optB88-vdW//rev-vdW-DF2 gives cyclo[CH2CH2CH2CH2CH2CH] adsorbed on Si-terminated C49-TiSi2(021) (axes a < c < b) (remark: the same calculation in rev-vdW-DF2 missed its lab check) a formation energy relative to CH4(g) and H2(g) of 3.36 eV. optB88-vdW//rev-vdW-DF2 gives CH3CH2CH2CH2 adsorbed on the Ru (0001) facet (remark: the same calculation in rev-vdW-DF2 missed its lab check) a formation energy relative to CH4(g) and H2(g) of 1.85 eV.